Computed values

r2SCAN + Boltzmann transport with a constant mean free path run on B2 La3 N3 Ni2 (space group I4/mmm, tetragonal), geometry optimized at the r²SCAN level (remark: this method missed its lab check; so anisotropic that a polycrystal's value can lie far from the mean) finished: effective carrier density derived from the magnitude of the averaged Hall coefficient at 295 K = 1.92 ×10²² cm⁻³, Hall mobility at 295 K normalized to a 1 nm mean free path = 2.20 cm²/(V s)
HSE06 + Boltzmann transport with a constant mean free path run on Ni3 Te2 (space group P2_1/m, monoclinic), r²SCAN meta-GGA geometry, axes labelled c, a, b from longest to shortest (remark: the same calculation in r2SCAN missed its lab check) finished: effective carrier density derived from the magnitude of the averaged Hall coefficient at 295 K = 4.78 ×10²² cm⁻³, Hall mobility at 295 K normalized to a 1 nm mean free path = 0.780 cm²/(V s)
PBEsol + Boltzmann transport with a constant mean free path run on BaNi2P4 (space group I4/mmm), r2SCAN structure (remark: the same calculation in r2SCAN missed its lab check) finished: effective carrier density derived from the magnitude of the averaged Hall coefficient at 295 K = 1.55 ×10²² cm⁻³, Hall mobility at 295 K normalized to a 1 nm mean free path = 2.19 cm²/(V s)
r2SCAN + SOC + Boltzmann transport with a constant mean free path run on Ca2In (space group Pnma), r2SCAN structure, axes b < a < c (remark: the same calculation in r2SCAN missed its lab check) finished: effective carrier density derived from the magnitude of the averaged Hall coefficient at 295 K = 1.82 ×10²² cm⁻³, Hall mobility at 295 K normalized to a 1 nm mean free path = 0.751 cm²/(V s)
LAK + Boltzmann transport with a constant mean free path run on H4 Ti2 Zr1 (space group Fd-3m, cubic), geometry optimized at the r²SCAN level (remark: the same calculation in r2SCAN missed its lab check; its Fermi surface is small, so slight doping could change this greatly) finished: effective carrier density derived from the magnitude of the averaged Hall coefficient at 295 K = 0.0726 ×10²² cm⁻³, Hall mobility at 295 K normalized to a 1 nm mean free path = 3.39 cm²/(V s)
HSE06 + Boltzmann transport with a constant mean free path run on C1 P1 V3 (space group Cmcm, orthorhombic), DFT-r2SCAN optimised structure, a0 < c0 < b0 (remark: the same calculation in r2SCAN missed its lab check; so anisotropic that a polycrystal's value can lie far from the mean) finished: effective carrier density derived from the magnitude of the averaged Hall coefficient at 295 K = 4.09 ×10²² cm⁻³, Hall mobility at 295 K normalized to a 1 nm mean free path = 1.23 cm²/(V s)
HSE06 + Boltzmann transport with a constant mean free path run on La1 Os2 Si2 (space group I4/mmm, tetragonal), geometry optimized at the r²SCAN level (remark: the same calculation in r2SCAN missed its lab check; so anisotropic that a polycrystal's value can lie far from the mean) finished: effective carrier density derived from the magnitude of the averaged Hall coefficient at 295 K = 2.57 ×10²² cm⁻³, Hall mobility at 295 K normalized to a 1 nm mean free path = 1.45 cm²/(V s)
r2SCAN + Boltzmann transport with a constant mean free path run on Ag1 Al1 Li2 (space group F-43m, cubic), geometry optimized at the r²SCAN level (remark: this method missed its lab check) finished: effective carrier density derived from the magnitude of the averaged Hall coefficient at 295 K = 10.1 ×10²² cm⁻³, Hall mobility at 295 K normalized to a 1 nm mean free path = 0.693 cm²/(V s)
r2SCAN + Boltzmann transport with a constant mean free path run on As1 Ga2 Rh5 (space group Pbam, orthorhombic), relaxed using the r2SCAN functional, c the shortest axis and b the longest (remark: this method missed its lab check; the bands' parts of the mean Hall coefficient nearly cancel, so unequal scattering could change even its sign) finished: effective carrier density derived from the magnitude of the averaged Hall coefficient at 295 K = 8.94 ×10²² cm⁻³, Hall mobility at 295 K normalized to a 1 nm mean free path = 0.395 cm²/(V s)
LAK + Boltzmann transport with a constant mean free path run on Al3 Ni1 Y1 (space group Pnma, orthorhombic), r²SCAN meta-GGA geometry, axes labelled c, a, b from longest to shortest (remark: the same calculation in r2SCAN missed its lab check; so anisotropic that a polycrystal's value can lie far from the mean) finished: effective carrier density derived from the magnitude of the averaged Hall coefficient at 295 K = 2.01 ×10²² cm⁻³, Hall mobility at 295 K normalized to a 1 nm mean free path = 1.60 cm²/(V s)
r2SCAN + Boltzmann transport with a constant mean free path run on B11 TiAu (space group P4/nmm), r2SCAN structure (remark: this method missed its lab check; so anisotropic that a polycrystal's value can lie far from the mean) finished: effective carrier density derived from the magnitude of the averaged Hall coefficient at 295 K = 8.37 ×10²² cm⁻³, Hall mobility at 295 K normalized to a 1 nm mean free path = 0.533 cm²/(V s)
r2SCAN + SOC + Boltzmann transport with a constant mean free path run on TlMo6S8 (space group R-3), r2SCAN structure (remark: the same calculation in r2SCAN missed its lab check) finished: effective carrier density derived from the magnitude of the averaged Hall coefficient at 295 K = 0.801 ×10²² cm⁻³, Hall mobility at 295 K normalized to a 1 nm mean free path = 1.84 cm²/(V s)
HSE06 + Boltzmann transport with a constant mean free path run on Li2MgIn (space group Fm-3m), r2SCAN structure (remark: the same calculation in r2SCAN missed its lab check) finished: effective carrier density derived from the magnitude of the averaged Hall coefficient at 295 K = 5.48 ×10²² cm⁻³, Hall mobility at 295 K normalized to a 1 nm mean free path = 0.983 cm²/(V s)
HSE06 + Boltzmann transport with a constant mean free path run on Pd1 Sn3 Sr1 (space group I4mm, tetragonal), geometry optimized at the r²SCAN level (remark: the same calculation in r2SCAN missed its lab check) finished: effective carrier density derived from the magnitude of the averaged Hall coefficient at 295 K = 7.82 ×10²² cm⁻³, Hall mobility at 295 K normalized to a 1 nm mean free path = 0.417 cm²/(V s)
r2SCAN + Boltzmann transport with a constant mean free path run on Al1 Ni1 Y1 (space group P-62m, hexagonal), geometry optimized at the r²SCAN level (remark: this method missed its lab check; the bands' parts of the mean Hall coefficient nearly cancel, so unequal scattering could change even its sign; so anisotropic that a polycrystal's value can lie far from the mean) finished: effective carrier density derived from the magnitude of the averaged Hall coefficient at 295 K = 13.8 ×10²² cm⁻³, Hall mobility at 295 K normalized to a 1 nm mean free path = 0.364 cm²/(V s)
HSE06 + Boltzmann transport with a constant mean free path run on beta1-V2H, r²SCAN meta-GGA geometry, axes labelled c, a, b from longest to shortest (remark: the same calculation in r2SCAN missed its lab check; the lattice has imaginary phonons at 295 K in one or more functionals) finished: effective carrier density derived from the magnitude of the averaged Hall coefficient at 295 K = 4.28 ×10²² cm⁻³, Hall mobility at 295 K normalized to a 1 nm mean free path = 2.05 cm²/(V s)
r2SCAN + Boltzmann transport with a constant mean free path run on rock-salt SnSb, geometry optimized at the r²SCAN level (remark: this method missed its lab check; without dispersion, so weakly bound layers or chains may lie too far apart) finished: effective carrier density derived from the magnitude of the averaged Hall coefficient at 295 K = 5.02 ×10²² cm⁻³, Hall mobility at 295 K normalized to a 1 nm mean free path = 1.25 cm²/(V s)
LAK + Boltzmann transport with a constant mean free path run on CuAu3 (space group Pm-3m), r2SCAN structure (remark: the same calculation in r2SCAN missed its lab check) finished: effective carrier density derived from the magnitude of the averaged Hall coefficient at 295 K = 8.93 ×10²² cm⁻³, Hall mobility at 295 K normalized to a 1 nm mean free path = 0.719 cm²/(V s)
r2SCAN + SOC + Boltzmann transport with a constant mean free path run on AuTl2 (space group I4/mcm), r2SCAN structure (remark: the same calculation in r2SCAN missed its lab check) finished: effective carrier density derived from the magnitude of the averaged Hall coefficient at 295 K = 3.27 ×10²² cm⁻³, Hall mobility at 295 K normalized to a 1 nm mean free path = 1.09 cm²/(V s)
PBEsol + Boltzmann transport with a constant mean free path run on La7 Pd3 (space group P6_3mc, hexagonal), geometry optimized at the r²SCAN level (remark: the same calculation in r2SCAN missed its lab check) finished: effective carrier density derived from the magnitude of the averaged Hall coefficient at 295 K = 2.39 ×10²² cm⁻³, Hall mobility at 295 K normalized to a 1 nm mean free path = 0.857 cm²/(V s)
HSE06 + Boltzmann transport with a constant mean free path run on Ca1 Pb3 (space group Pm-3m, cubic), geometry optimized at the r²SCAN level (remark: the same calculation in r2SCAN missed its lab check; the lattice has imaginary phonons at 295 K in one or more functionals) finished: effective carrier density derived from the magnitude of the averaged Hall coefficient at 295 K = 0.268 ×10²² cm⁻³, Hall mobility at 295 K normalized to a 1 nm mean free path = 10.3 cm²/(V s)
HSE06 + Boltzmann transport with a constant mean free path run on B2 Ir5 Sc2 Si1 (space group P4/mbm, tetragonal), geometry optimized at the r²SCAN level (remark: the same calculation in r2SCAN missed its lab check; so anisotropic that a polycrystal's value can lie far from the mean) finished: effective carrier density derived from the magnitude of the averaged Hall coefficient at 295 K = 0.951 ×10²² cm⁻³, Hall mobility at 295 K normalized to a 1 nm mean free path = 2.80 cm²/(V s)
LAK + Boltzmann transport with a constant mean free path run on Chevrel-phase YMo6S8, geometry optimized at the r²SCAN level (remark: the same calculation in r2SCAN missed its lab check; so anisotropic that a polycrystal's value can lie far from the mean) finished: effective carrier density derived from the magnitude of the averaged Hall coefficient at 295 K = 0.371 ×10²² cm⁻³, Hall mobility at 295 K normalized to a 1 nm mean free path = 3.49 cm²/(V s)
LAK + Boltzmann transport with a constant mean free path run on cubic Laves phase LaIr2, geometry optimized at the r²SCAN level (remark: the same calculation in r2SCAN missed its lab check) finished: effective carrier density derived from the magnitude of the averaged Hall coefficient at 295 K = 1.02 ×10²² cm⁻³, Hall mobility at 295 K normalized to a 1 nm mean free path = 1.88 cm²/(V s)